DFT results

Task: estimate the harmonic transition-state theory on r2SCAN+rVV10//rev-vdW-DF2 result for the step Ru(1,3-CHD)(CO)₃* ⟶ Ru(CO)₃* + 1,3-CHD* on the (0001) surface of Ru (chd: 1,3-cyclohexadiene) (remark: the same calculation in rev-vdW-DF2 missed its lab check on barriers; a ligand is bound by another atom than usual; only an estimate, as no saddle converged).
Answer: log10 of the site-normalized backward rate constant in s⁻¹ at unit coverages, 300 °C -6.5